Calculated properties

* MoGaO3 [#15]: DFT (PBEsol) (remark: not the ground state) energy of formation -1.47 eV/atom
* Hf4AuS8 [#216]: MS-PBEl (remark: doubtful: it includes the strain energy of another functional's geometry) energy of formation -1.33 eV/atom
* Bi3SbGe2O10 [#1]: DFT (PBEsol) energy of formation -1.51 eV/atom
* La3P2 [R-3m]: WC (remark: doubtful: it includes the strain energy of another functional's geometry) energy of formation -1.19 eV/atom
* ZnIn2Se4 [#156]: DFT-LDA (remark: doubtful: it includes the strain energy of another functional's geometry) energy of formation -0.49 eV/atom
* ZrSn4S10 [#12], isolated sheet, 1 layer: rVV10 energy of formation -0.62 eV/atom
* CuAu3In8 [P422]: DFT (r2SCAN) energy of formation -0.15 eV/atom
* BaAu2ZnIn [#119]: vdW-DF3-opt2 (remark: doubtful: it includes the strain energy of another functional's geometry) energy of formation -0.53 eV/atom
* Ti2NbIn [#225]: hybrid DFT (HSE06) (remark: doubtful: it includes the strain energy of another functional's geometry) energy of formation -0.11 eV/atom
* CoTeS2 [R-3m]: optB86b-vdW (remark: doubtful: it includes the strain energy of another functional's geometry) energy of formation -0.37 eV/atom
* CaSnCd2O4 [#25]: r2SCAN+rVV10 (remark: doubtful: it includes the strain energy of another functional's geometry) energy of formation -1.68 eV/atom
* TaMo6 [#166]: BEEF-vdW (remark: doubtful: it includes the strain energy of another functional's geometry) energy of formation -0.07 eV/atom